Calculated properties

orthorhombic Pd7Rh2 (Fmmm)
functional: HISS
remark: doubtful
net magnetization: 0.69 μB/atom

tetragonal Cl4FIn2Ti (P4/mmm)
functional: PBEsol
net magnetization: 0.12 μB/atom

monoclinic CoIr3 (C2/m), parallel spin alignment
functional: LDA
remark: doubtful
net magnetization: 0.21 μB/atom

trigonal Ba5O14V5 (P-3m1), 8 GPa
functional: HSE06
remark: doubtful
net magnetization: 0.21 μB/atom